| Crystal | Case | Theory | Remark | Thermochemical threshold Eth(0 K) [eV] |
|---|---|---|---|---|
| the gas-phase dissociative electron attachment e⁻ + NClBr → NBr + Cl⁻ | - | B2GP-PLYP-D3(BJ)//ωB97X-D3(BJ) | not checked against measurements | -1.53 |
| gas-phase dissociative electron attachment e⁻ + YCl2(NEtMe) → YCl2⁻ + NEtMe | - | ωB97M-V//ωB97X-D3(BJ) | not checked against measurements | 2.21 |
| gas-phase dissociative electron attachment e⁻ + Ir(thd) → Ir + thd⁻ | thd: 2,2,6,6-tetramethyl-3,5-heptanedionato | PBE0-D3(BJ)//ωB97X-D3(BJ) | not checked against measurements; includes a large, rough spin-orbit shift | 0.47 |
| Cu⁺ + NH2 + 2e⁻ product channel in the electron ionization of gas-phase Cu(NH2) | - | B2GP-PLYP-D3(BJ)//ωB97X-D3(BJ) | not checked against measurements | 10.37 |
| electron ionization of gaseous Mo(C6H6)(CO)2 with neutral loss of Mo(CO)2 to leave C6H6⁺ and 2 free electrons | - | PBE0-D3(BJ)//ωB97X-D3(BJ) | not checked against measurements; a ground state's spin is unsure | 11.95 |
| reaction TaOCl2(g) + e⁻ → TaOCl⁺(g) + Cl(g) + 2e⁻ | - | r2SCAN-D4//ωB97X-D3(BJ) | not checked against measurements | 13.23 |
| NH2⁻ formation from Ge(NH2)3 by gas-phase DEA with loss of neutral Ge(NH2)2 | - | PBE0-D3(BJ)//ωB97X-D3(BJ) | not checked against measurements | 0.96 |
| the gas-phase dissociative electron attachment e⁻ + ScH(vinyl)2 → Sc(vinyl)2⁻ (rearranged) + H | - | PBE0-D3(BJ)//ωB97X-D3(BJ) | not checked against measurements | 2.53 |
| gas-phase dissociative electron attachment e⁻ + Ta(O)Me → TaMe + O⁻ | - | ωB97M-V//ωB97X-D3(BJ) | not checked against measurements; spin-contaminated | 6.34 |
| gas-phase dissociative electron attachment e⁻ + BCl3(thf) → BCl2(thf)⁻ (rearranged) + Cl | thf: tetrahydrofuran | B2GP-PLYP-D3(BJ)//ωB97X-D3(BJ) | not checked against measurements | 3.57 |
| gas-phase electron-impact dissociative ionization CF3CN + e⁻ → CF3C⁺ (rearranged) + N + 2e⁻ | parent molecule: trifluoroacetonitrile | r2SCAN-D4//ωB97X-D3(BJ) | - | 17.35 |
| gas-phase dissociative ionization e⁻ + HfPh(OMe)3 → HfPh(OMe)2 + OCH3⁺ (rearranged) + 2 e⁻ | - | PBE0-D3(BJ)//ωB97X-D3(BJ) | not checked against measurements | 12.51 |
| NbO2 + F⁻ channel of DEA to gaseous NbO2F | - | B2GP-PLYP-D3(BJ)//ωB97X-D3(BJ) | not checked against measurements | 2.65 |
| gas-phase reaction e + GaCl(OH) → Ga(OH) + Cl⁺ + 2e | - | ωB97M-V//ωB97X-D3(BJ) | not checked against measurements | 15.06 |
| dipolar dissociation (DD) channel e⁻ + Mn(OH)2 → [OH]⁻ + [Mn(OH)]⁺ + e⁻ (gas phase) | - | ωB97M-V//ωB97X-D3(BJ) | not checked against measurements | 10.05 |
| gas-phase dissociative ionization e⁻ + GaF3(NHMe2) → GaF2(NHMe2) + F⁺ + 2 e⁻ | - | ωB97M-V//ωB97X-D3(BJ) | not checked against measurements | 23.09 |
| gas-phase reaction e + SnF4(C2H4) → SnF3(C2H4) + F⁺ + 2e | - | r2SCAN-D4//ωB97X-D3(BJ) | not checked against measurements | 21.94 |
| the gas-phase dissociative electron attachment e⁻ + OsF5 → OsF4 + F⁻ | - | B2GP-PLYP-D3(BJ)//ωB97X-D3(BJ) | not checked against measurements; a ground state's spin is unsure | -0.22 |
| gas-phase dissociative ionization e⁻ + MoCp(CO)3 → Mo(CO)3 + Cp⁺ + 2 e⁻ | - | ωB97M-V//ωB97X-D3(BJ) | not checked against measurements | 12.37 |
| ZnBr + I⁻ channel of DEA to gaseous ZnBrI | - | B2GP-PLYP-D3(BJ)//ωB97X-D3(BJ) | not checked against measurements | 0.28 |
| the gas-phase dissociative ionization e⁻ + LaOF → LaF + O⁺ + 2 e⁻ | - | r2SCAN-D4//ωB97X-D3(BJ) | not checked against measurements | 21.04 |
| the gas-phase dissociative ionization e⁻ + IrMeCl2 → IrMeCl⁺ + Cl + 2 e⁻ | - | CCSD(T)//ωB97X-D3(BJ) | not checked against measurements | 12.29 |
| gas-phase ion-pair formation e⁻ + SbHMe → SbMe⁺ + H⁻ + e⁻ | - | PBE0-D3(BJ)//ωB97X-D3(BJ) | not checked against measurements | 9.95 |
| the gas-phase dissociative electron attachment e⁻ + GeMe → Ge⁻ + CH3 | - | r2SCAN-D4//ωB97X-D3(BJ) | not checked against measurements | 1.06 |
| the gas-phase ion-pair formation e⁻ + CuCl(N2) → Cu(N2)⁺ + Cl⁻ + e⁻ | - | r2SCAN-D4//ωB97X-D3(BJ) | not checked against measurements | 8.56 |
| gas-phase ion-pair formation e⁻ + AlMe2(OSiH3) → AlMe(OSiH3)⁺ + CH3⁻ + e⁻ | - | r2SCAN-D4//ωB97X-D3(BJ) | not checked against measurements | 10.08 |
| the gas-phase dissociative electron attachment e⁻ + Mo(allyl) → Mo⁻ + allyl | - | CCSD(T)//ωB97X-D3(BJ) | not checked against measurements | 1.12 |
| the gas-phase dissociative ionization e⁻ + ZnCl2(CO) → ZnCl(CO)⁺ + Cl + 2 e⁻ | - | CCSD(T)//ωB97X-D3(BJ) | not checked against measurements | 11.58 |
| RhF⁻ formation by electron attachment to gas-phase RhF2 with loss of a neutral fluorine atom | - | ωB97M-V//ωB97X-D3(BJ) | not checked against measurements; a ground state's spin is unsure | 3.23 |
| gas-phase dissociative electron attachment e⁻ + ReO2(NMe2) → ReO2 + NMe2⁻ | - | ωB97M-V//ωB97X-D3(BJ) | not checked against measurements | 3.98 |
| gas-phase dissociative ionization e⁻ + GaMe(NEt2) → Ga(NEt2) + CH3⁺ + 2 e⁻ | - | r2SCAN-D4//ωB97X-D3(BJ) | not checked against measurements | 11.22 |
| ion-pair channel e⁻ + NSi2H6(g) → SiH3N⁺(g, rearranged) + SiH3⁻(g) + e⁻ | parent molecule: disilylaminyl radical | ωB97M-V//ωB97X-D3(BJ) | not checked against measurements | 9.59 |